{"formula": "gaseous TiH(iPr)3⁻", "case": "doublet, anion of: hydridotriisopropyltitanium", "xc": "ωB97X-D3(BJ)", "maximum bond angle θ(C-Ti-H) [deg]": 111}